Calculated properties

| compound | symmetry | method | result |
|---|---|---|---|
| Sr4GaSn3 | Pmm2 | r2SCAN | electron occupation of the 4s subshell per gallium atom 1.5; barycentre of the filled part of the Ga 4s band referenced to the Fermi energy -5.70 eV; electron occupation of the 4p subshell per gallium atom 2.8; barycentre of the filled part of the Ga 4p band referenced to the Fermi energy -1.40 eV; electron occupation of the 5s subshell per tin atom 1.6; barycentre of the filled part of the Sn 5s band referenced to the Fermi energy -7.26 eV |
| CsThBS<sub>4</sub> | P2<sub>1</sub>/m | r²SCAN+rVV10 | electron occupation of the 5p subshell per cesium atom 6.0; occupied Cs 5p band center relative to the valence band maximum -7.57 eV; electron occupation of the 6d subshell per thorium atom 2.2; electron occupation of the 5f subshell per thorium atom 0.6; occupied Th 5f band center relative to the valence band maximum -1.44 eV; electron occupation of the 2p subshell per boron atom 2.3 |
| Y<sub>2</sub>Ni<sub>5</sub>Cu<sub>5</sub> | Pmmm | r2SCAN | electron occupation of the 4d subshell per yttrium atom 2.2; barycentre of the filled part of the Y 4d band referenced to the Fermi energy -2.93 eV; electron occupation of the 3d subshell per nickel atom 8.9; barycentre of the filled part of the Ni 3d band referenced to the Fermi energy -1.65 eV; electron occupation of the 3d subshell per copper atom 9.7; barycentre of the filled part of the Cu 3d band referenced to the Fermi energy -3.36 eV |
| La<sub>2</sub>Pd<sub>3</sub>SnGe<sub>4</sub> | P-4m2 | r2SCAN | electron occupation of the 4p subshell per germanium atom 2.8; barycentre of the filled part of the Ge 4p band referenced to the Fermi energy -3.33 eV |
| Pr(OH)3 | P63/m | r2SCAN | electron occupation of the 5d subshell per praseodymium atom 1.2; occupied Pr 5d band center relative to the valence band maximum -2.63 eV; electron occupation of the 2p subshell per oxygen atom 4.9; occupied O 2p band center relative to the valence band maximum -2.31 eV; electron occupation of the 1s subshell per hydrogen atom 0.3; occupied H 1s band center relative to the valence band maximum -5.13 eV |
| Mg2PdSi | P63/mmc | r2SCAN | electron occupation of the 4d subshell per palladium atom 9.4; barycentre of the filled part of the Pd 4d band referenced to the Fermi energy -4.55 eV; electron occupation of the 3p subshell per silicon atom 3.7; barycentre of the filled part of the Si 3p band referenced to the Fermi energy -3.61 eV |
| Ca<sub>3</sub>Ni<sub>2</sub>O<sub>7</sub> | Cmc2<sub>1</sub> | r²SCAN+U | electron occupation of the 3d subshell per nickel atom 8.0; barycentre of the filled part of the Ni 3d band referenced to the Fermi energy -3.69 eV; electron occupation of the 2p subshell per oxygen atom 5.1; barycentre of the filled part of the O 2p band referenced to the Fermi energy -2.11 eV |
| Bi4V2O11 | Cm | r2SCAN | electron occupation of the 6s subshell per bismuth atom 1.7; occupied Bi 6s band center relative to the valence band maximum -8.00 eV; electron occupation of the 6p subshell per bismuth atom 1.3; occupied Bi 6p band center relative to the valence band maximum -3.45 eV; electron occupation of the 3d subshell per vanadium atom 3.0; occupied V 3d band center relative to the valence band maximum -3.60 eV |